AsLaNi (P6_3/mmc), on the lattice of LaNiSb by rMS-RPBEl => D(E) averaged from about 0.2 eV below to about 0.2 eV above EF 0.402 states/eV per atom, maximum local spin moment 0.000 Bohr magnetons